Calculated properties

wurtzite AlN, N-Y pair (N_i–Y_Al), charge +3 | r2SCAN | net Bader charge of one aluminum atom located 3.9 Å from the centre of the defect: 2.40 e | net Bader charge of one nitrogen atom located 4.8 Å from the centre of the defect: -2.43 e | net Bader charge of one aluminum atom located 5.3 Å from the centre of the defect: 2.38 e